{"compound": "atomic Cl adsorbed on GaN(0001), with three Cl for every four top Ga atoms", "system": "coverage 0.95 per nm²", "method": "rev-vdW-DF2//r2SCAN+rVV10", "remark": "not checked against measurements; the slab has an unscreened polarization field; at best metastable, as a reacted form is lower in r2SCAN+rVV10", "adsorption energy E_ads (negative = exothermic) [eV]": -1.09, "E_ads (vs. ½ Cl₂) [eV]": 0.32}
{"compound": "the aqueous equilibrium [Hf(OH)2(H2O)6]²⁺ + C6H6O2 ⇌ [Hf(C6H5O2)(OH)(H2O)5]²⁺ + 2 H2O", "system": "ligand, in any protonation state: catecholate", "method": "PBE0-D3(BJ)/SMD//B3LYP-D4 with no outer waters", "remark": "not checked against measurements, and ωB97M-V/SMD's mean absolute error on binding constants is 8.1 log units", "base-10 logarithm of the equilibrium constant at 25 °C": 3.4}